DFT results

HfZrSiCl2 (P3m1) by r²SCAN+rVV10, from the optical spectrum => plasma frequency of the Drude term 3.79 eV
TaSi2 (I4/mmm) by r²SCAN+rVV10, from the optical spectrum => plasma frequency of the Drude term 5.87 eV [expt.: TaSi2 (P6222): plasma energy 2.6 eV (optical)]
YGaC3 (P6/mmm) by r²SCAN, from the optical spectrum => plasma frequency of the Drude term 3.83 eV
SrZrWN3 (P3m1), wavelength: 633, thickness: 10 by PBEsol, from the optical spectrum => plasma frequency of the Drude term 3.83 eV